Computed values

BaCo2Si2(101) (space group No. 139), film 11.1 angstroms in thickness by HSE06 hybrid DFT → theoretical band gap 0.00 eV
ordered CuCNSe0.25S0.75 (space group No. 160) by evGW@r2SCAN → theoretical band gap 3.61 eV
VCr3 (space group Cmcm), (010) surface, 8.0 Å film by r2SCAN meta-GGA → theoretical band gap 0.00 eV
CsCl-type AlRh by sX-LDA → theoretical band gap 0.00 eV
Rh2Ta3V3 (space group No. 155) by rMS-RPBEl → theoretical band gap 0.00 eV
MoCo3Al2 (space group P4/mmm), (101) surface, 5.2 Å film by r2SCAN meta-GGA → theoretical band gap 0.00 eV
RhSbS (space group P213), (001) surface, 12.0 Å film by sX-LDA → theoretical band gap 0.58 eV
IrPtSi(110) (space group No. 216), film 9.9 angstroms in thickness by vdW-DF → theoretical band gap 0.00 eV
ordered AlP0.5As0.5 (space group No. 166) by r2SCAN meta-GGA → theoretical band gap 0.00 eV
Ca2Pd3Sb(10-10) (space group No. 194), film 4.8 angstroms in thickness by HSE06 hybrid DFT → theoretical band gap 0.00 eV
Cl2Cs2F2Pb(100) (space group No. 139), film 9.7 angstroms in thickness by HSE06 hybrid DFT → theoretical band gap 4.98 eV
La5PSe4 (space group I4/mmm) by HISS → theoretical band gap 0.00 eV
Ba2CaUO6 (space group P21/c), (010) surface, 6.1 Å film by HSEsol → theoretical band gap 3.44 eV
CGeV2 (space group No. 194) by HSEsol → theoretical band gap 0.00 eV [measured: band gap = 0 eV (MAX phase, a metal, no gap)]
Fe2GaNi(100) (space group No. 139), film 3.5 angstroms in thickness by GGA-PBEsol → theoretical band gap 0.00 eV
YHf4Co5 (space group P4/mmm), (101) surface, 9.2 Å film by HSE06 hybrid DFT → theoretical band gap 0.00 eV
Al4Cd3Ga4LiTi4 (space group No. 42) by HSE06 hybrid DFT → theoretical band gap 0.00 eV
MgS3Zn2(100) (space group No. 36), film 5.8 angstroms in thickness by LAK → theoretical band gap 3.72 eV
GdZnPO (space group R-3m), (11-20) surface, 3.9 Å film by HSE06 hybrid DFT → theoretical band gap 2.54 eV
L12 AgCu3(111), film 4.3 angstroms in thickness by HSE06 hybrid DFT → theoretical band gap 0.00 eV
IPSrZr(11-20) (space group No. 160), film 4.0 angstroms in thickness by GGA-PBEsol → theoretical band gap 0.00 eV
Co3Fe2PdPt (space group No. 8) by GGA-PBEsol → theoretical band gap 0.00 eV
Ba2Cu2O3 (space group No. 12) by HSE06 hybrid DFT → theoretical band gap 3.50 eV
GeNiW (space group No. 62) by HSE06 hybrid DFT → theoretical band gap 0.00 eV